First-principles data

1. gas-phase reaction GeMe4 → GeMe3 + Me: PBE0-D3(BJ) interatomic distance from germanium to the carbon atom of the leaving ligand in the reactant 1.952 Å, sum of Wiberg-Mayer bond orders to the leaving ligand 0.91, relaxed stretching force constant of the bond being broken 257 N/m, Bader charge of the leaving ligand in the reactant -0.40 e, vertical electronic dissociation energy (unrelaxed fragments) 378 kJ/mol
2. the gas-phase reaction GeMe2(OH)2 → GeMe(OH)2 + Me: PBE0-D3(BJ) interatomic distance from germanium to the carbon atom of the leaving ligand in the reactant 1.929 Å, sum of Wiberg-Mayer bond orders to the leaving ligand 0.88, relaxed stretching force constant of the bond being broken 275 N/m, Bader charge of the leaving ligand in the reactant -0.36 e, vertical electronic dissociation energy (unrelaxed fragments) 382 kJ/mol